Calculated properties

- Sn2Si3C4Ge (R3m), external pressure of 6 GPa: r2SCAN+SOC calculated band gap Eg 0.00 eV
- Mo2Ge (I4/mmm): PBEsol ΔHf -0.06 eV/atom
- Ba3SrTa2O9 (P-3m1), biaxial ε∥ = -1.2%, (10-10) plane: PET-OMat-S (machine-learned potential) strain energy 2.464 meV/atom, average in-plane stress (tensile positive) -2.071 GPa
- ZrTiHf2O8 (C222): r2SCANh calculated band gap Eg 4.34 eV